Simulation summary

GGA-PBEsol predicts that AlBN2 [P3m1] ((0001) biaxial strain, ε = -2.4%) has a computed lowest direct band-gap energy E_dir of 5.015 eV.
PET-OMAD-S (machine-learned potential) predicts that the K-Cu-In compound KCu4In6 [P-6m2] has a B_0 of 56 GPa.
MACE-MPA-0 (machine-learned potential) gives CoNiSnS4 (cobalt nickel tin sulfide) [Cm] a polycrystalline shear modulus in the Voigt-Reuss-Hill approximation of 22.41 GPa and a Hill-averaged Young's modulus of 60.32 GPa.
PBE+U predicts that LiV5Cu6O12 (lithium vanadium copper oxide) [C2] has a cell length a of 5.952 angstrom, a unit cell dimension b of 8.753 angstrom, a c-axis lattice parameter of 9.750 angstrom and a lattice angle β of the conventional cell of 91.80 °.
HSE gives GeSiN2O [Cm] a computed lowest direct band-gap energy E_dir of 4.878 eV.
GGA-PBE gives the Nb-V-Fe compound Nb3V3Fe2 [R3m] an electronic density of states near the Fermi level (within about 0.2 eV) of 0.805 states/eV per atom.
SCAN gives Pb2CGe [R3m] (remark: doubtful) a mean carrier speed at the Fermi energy of 8.526 10⁵ m/s.
PET-MAD-S 1.6 (machine-learned potential) gives ZrPtGe (zirconium platinum germanide) [F-43m] (remark: without LO-TO splitting) a top zone-centre optical mode of 203 cm^-1.
SevenNet-l3i5 (machine-learned potential) predicts that Zn2Cd2S3Se [P3m1] has a c44 of 14.76 GPa, a Hill-averaged Poisson ratio of 0.360, a polycrystalline longitudinal sound velocity of 4.148 km s⁻¹, an aggregate shear-wave velocity V_S of 1.939 km s⁻¹ and a Debye temperature from elastic constants of 225.3 K.
PBE0@PBE predicts that Si2GeO6 [C222] ((100) biaxial strain, ε = -3%) has a computed band gap of 7.2 eV.
GGA-PBEsol predicts that the Fe-Pt-Ni compound Fe3PtNi4 [R-3m] ((0001) biaxial strain, ε = +2.25%) has an out-of-plane strain normal to (0001) of -1.263 %.
GGA-PBE predicts that ZrTiSe4 [P-3m1] has an electronic density of states near the Fermi level (within about 0.4 eV) of 0.265 states/eV per atom.